DFT results

At the DFT (r2SCAN) level, Mg₅Au₃In in P6₃/mcm shows an optical absorption per unit volume of a small spherical particle in water between 400 and 700 nm of 12 μm²/μm³ and an optical absorption per unit volume of a small spherical particle in water between 700 and 1350 nm of 2.0 μm²/μm³. At the r2SCAN+rVV10 level, Ag2OF3 in P-1 shows a distance to the convex hull of 43 meV atom⁻¹, a cohesive energy per atom of 3.01 eV/atom and a ρ_calc of 5.82 g/cm^3.